At the ωB97M-V/SMD//B3LYP-D4 level, the Zn-O bond-breaking step in the etching of In, Ga, Zn or Sn oxide (e.g. IGZO or ITO, modeled by the Zn(OH)(H2O)2-OZn(OH)(H2O)2 cluster) by aqueous HF2⁻ (3 further explicit waters, etchant at 1 mol/L, a path on which the metal first binds the new group) (remark: this method missed its lab check; the change with temperature is unreliable; the metal has fewer neighbors than in many solids, so may react far more easily than its film; the metal may hold too few waters; ωB97M-V's barriers on metals are below measured ones; forms with a further bridge, which can be much lower, were left out) shows a Δ‡G at 80 °C (greatest increase from the reactants or any preceding local minimum, counting those off the path) of 47.3 kJ mol⁻¹ and a log10(k_Eyring/s⁻¹) per bond at 80 °C with 1 mol/L etchant of 5.9. According to ωB97M-V/SMD//B3LYP-D4, the splitting of the Ge–H bond in GeH(GeH3)2–H (a cluster mimicking Ge) by molecular water under aqueous conditions (1 further explicit water, in pure water, direct path with no adduct) (remark: this method missed its lab check; the change with temperature is unreliable; ωB97M-V's barriers for Ge and SiGe are far above those from measured etch rates) has a Gibbs free energy of activation ΔG‡ at 80 °C for the greatest climb from the reactants or any previously reached minimum of 219.5 kJ mol⁻¹, a per-bond log10 TST rate (rate in s⁻¹) in water alone at T = 80 °C of -19.6, a Gibbs free energy of activation ΔG‡ at 160 °C for the greatest climb from the reactants or any previously reached minimum of 230.4 kJ mol⁻¹ and a per-bond log10 TST rate (rate in s⁻¹) in water alone at T = 160 °C of -14.8.